Computed values

Compound	Case	Theory	Remark	Lower limit of log10 of the uptake rate on Ru(0001) over that on SiOCH (150 °C)	Upper limit of log10 of the uptake rate on Ru(0001) over that on SiOCH (150 °C)
Ru(0001) (bare) versus SiOCH, represented by methylated amorphous SiO2 with 2.8 Si–CH3 and 1.4 OH per nm²	initial uptake of (2,4-dimethylpentadienyl)(ethylcyclopentadienyl)ruthenium after the inhibitor bis(dimethylamino)dimethylsilane (100 Pa; a layer with a one-molecule gap in each cell wherever it stays, which leaves SiOCH with none), precursor supplied at 10 Pa	transition-state theory on optB88-vdW//r²SCAN+rVV10 (no better than guessing on published processes)	r2SCAN+rVV10 missed its lab check on sticking probabilities; first steps on ideal surfaces, not a film's selectivity; one patch of a glass that a learned potential made; the limits are for a further step that takes 1 s or no time; the slab may have a lower form; this approach missed its lab check on selectivity; uptake on Ru(0001) may be too high; uptake on SiOCH may be too low	7.4	8.9